a free-standing (001) film of 6 cation layers cut from polar orthorhombic (Pca21) ZrO2, polar axis c, with 1 H2O taken up on each face per 27 Å² cell, faces named by its polarization as cut by r2SCAN+rVV10 (remark: not checked against measurements; the film left that phase as it relaxed, and what it became depends on the search) → mean bond length of oxygen with 2 cation neighbours on the negatively polarised face 2.00 Å, mean Bader charge on O atoms coordinated to 2 cations on the negatively poled surface -1.24 e, mean bond length of oxygen with 3 cation neighbours on the negatively polarised face 2.13 Å, mean Bader charge on O atoms coordinated to 3 cations on the negatively poled surface -1.34 e, d_avg(OH–cation) for 2-fold coordination at the negative polar surface 2.19 Å, avg. Bader partial charge of OH (bound to 2 cations, negative polar surface) -0.69 e
a free-standing (100) film of 3 cation layers cut from polar orthorhombic (Pca21) Hf0.5Zr0.5O2, polar axis c, Hf and Zr in alternate planes, bare, faces named by its polarization as cut by r2SCAN+rVV10 (remark: not checked against measurements; the film left that phase as it relaxed, and what it became depends on the search) → mean bond length of oxygen with 2 cation neighbours on the negatively polarised face 2.01 Å, mean Bader charge on O atoms coordinated to 2 cations on the negatively poled surface -1.27 e, mean bond length of oxygen with 3 cation neighbours on the negatively polarised face 2.08 Å, mean Bader charge on O atoms coordinated to 3 cations on the negatively poled surface -1.31 e, mean bond length of oxygen with 4 cation neighbours on the negatively polarised face 2.24 Å, mean Bader charge on O atoms coordinated to 4 cations on the negatively poled surface -1.34 e
free-standing (111) slab of polar orthorhombic (Pca21) HfO2 with 8 cation layers, c as the polar axis, lateral cell dimensions optimized, areas of the unrelaxed slab, no adsorbates by r2SCAN+rVV10 (remark: not checked against measurements) → mean bond length of oxygen with 2 cation neighbours on the negatively polarised face 1.98 Å, mean Bader charge on O atoms coordinated to 2 cations on the negatively poled surface -1.25 e, mean bond length of oxygen with 3 cation neighbours on the negatively polarised face 2.12 Å, mean Bader charge on O atoms coordinated to 3 cations on the negatively poled surface -1.33 e, mean bond length of oxygen with 4 cation neighbours on the negatively polarised face 2.18 Å, mean Bader charge on O atoms coordinated to 4 cations on the negatively poled surface -1.33 e